{"compound": "reaction Ru(CH2CHCHCH2)(PhEt)(g) + 12 HCOOH(g) → Ru(s) + 24 CO(g) + 20 H2(g)", "system": "PhEt: ethylbenzene", "method": "ωB97M-V with measured sublimation enthalpies", "remark": "this method missed its lab check", "enthalpy change of the reaction at 298 K [eV]": 18.28}
{"compound": "conversion of one MoF6(g) with 3 HCOOH(g) to Mo(s), releasing 3 CO2(g) and 6 HF(g)", "method": "CCSD(T) with measured sublimation enthalpies", "enthalpy change of the reaction at 298 K [eV]": -1.46}
{"compound": "the reaction 1/2 [RhCl(PF3)2]2(g) + 1/4 N2H4(g) → Rh(s) + 2 PF3(g) + 1/4 N2(g) + HCl(g)", "method": "ωB97M(2) with measured sublimation enthalpies", "remark": "the same calculation in ωB97M-V missed its lab check", "enthalpy change of the reaction at 298 K [eV]": 0.85}
{"compound": "the reaction Ir(CH2CHCHCH2)Cp(g) + 15/2 chd(g) → Ir(s) + 17/2 C6H6(g) + 4 H2(g) + 3 CH4(g)", "system": "chd: 1,3-cyclohexadiene", "method": "ωB97M(2) with measured sublimation enthalpies", "remark": "the same calculation in ωB97M-V missed its lab check", "enthalpy change of the reaction at 298 K [eV]": -5.52}